Simulation summary

Q: What does HSE06 give for migration of the N_O–V_O pair in B1 MgO (path: the lowest for long-range travel, charge -1) (remark: a rival form or path lies close; not checked against measurements)?
A: The lowest principal value of the saddle's elastic dipole less the ground state's orientation average (positive if it expands the crystal) is 3.3 eV, the middle principal value of the saddle's elastic dipole less the ground state's orientation average (positive if it expands the crystal) is 3.5 eV and the highest principal value of the saddle's elastic dipole less the ground state's orientation average (positive if it expands the crystal) is 21.7 eV.

Q: What does PBEsol give for migration of the Hf_B–V_B pair in c-BN (path: the lowest for long-range travel, charge -2) (remark: not checked against measurements)?
A: The lowest principal value of the saddle's elastic dipole less the ground state's orientation average (positive if it expands the crystal) is -23.6 eV, the middle principal value of the saddle's elastic dipole less the ground state's orientation average (positive if it expands the crystal) is 5.7 eV and the highest principal value of the saddle's elastic dipole less the ground state's orientation average (positive if it expands the crystal) is 25.5 eV.

Task: estimate the PBEsol result for Ni_i migration in wurtzite ZnO in P6_3mc (path: the lowest for long-range travel within one plane, charge +2) (remark: a rival form or path lies close; the supercell may bias an open shell's anisotropy; a doubtful electronic state; not checked against measurements).
Answer: lowest principal value of the saddle's elastic dipole less the ground state's orientation average (positive if it expands the crystal) 2.7 eV, middle principal value of the saddle's elastic dipole less the ground state's orientation average (positive if it expands the crystal) 4.9 eV and highest principal value of the saddle's elastic dipole less the ground state's orientation average (positive if it expands the crystal) 6.4 eV

Q: What does DD-r2SCAN give for Ni_i migration in Si2N2O in Cmc2_1 (path: the lowest for long-range travel along one line, charge 0) (remark: a rival form or path lies close; not checked against measurements)?
A: The lowest principal value of the saddle's elastic dipole less the ground state's orientation average (positive if it expands the crystal) is 0.6 eV, the middle principal value of the saddle's elastic dipole less the ground state's orientation average (positive if it expands the crystal) is 2.6 eV and the highest principal value of the saddle's elastic dipole less the ground state's orientation average (positive if it expands the crystal) is 4.4 eV.